Simulation summary

*(CH3)2NNH2 → *CH3N(CH2)NH2 + *H on Mo(110) predosed with fluorine to 10.7 atoms nm⁻², 1.12 nm² cell; RPBE//rev-vdW-DF2 (remark: the layer has a lower arrangement that the search missed; the barrier may be too high, as the path starts above the reactants' lowest state; the layer rearranges into a higher form than its reference, and a lower one may exist; any barrier to entering the layer is left out); transition-state energy referenced to the vapour-phase reactant: 0.12 eV